4H-silicon carbide in P6_3mc, Be_Si-Sc_Si associate, lowest-energy configuration for each charge state
functional: HSEsol
remark: its two charges lie on unlike sites or axes; not checked against measurements
(2−/−) charge transition level above the VBM: 1.36 eV
∂(ε(-1/-2) − E_VBM)/∂P: 27 meV/GPa
shift per unit pressure of the (-1/-2) trap depth measured from the conduction band edge, E_C − E_T: -25 meV/GPa